First-principles data

crystal  symmetry  case  functional  remark  E_surf [J/m²]  experiment
β-Si3N4  P63/m, no. 176  (0001) face, 7.3 Å film  DFT-LDA  doubtful: it includes the strain energy of another functional's geometry  3.08  Si3N4 (phase not stated): mean surface energy = 1.8 J/m² (clean powder)
LaNiBN  P4/nmm, no. 129  (0 0 1) face, 7.4 Å film  DFT (PBEsol)  -  0.99  -